formula, case, theory, Al–Se nearest-neighbour bond length for charge 0 [angstrom], off-centre displacement of the Al atom at charge 0 [angstrom]
rhombohedral bismuth(III) selenide, Al incorporated on the Bi sublattice, r2SCAN+rVV10, 2.56, 0.22